Calculated properties

When Rb2LiAgF6 [Fm-3m] is calculated with HSE, the theoretical band gap Eg is 2.7 eV.

We ran r2SCAN+rVV10 on neptunium monotelluride (NpTe) [Fm-3m] and found that its reflectance dip wavelength is 420 nm and its R at the reflectance dip is 20 %.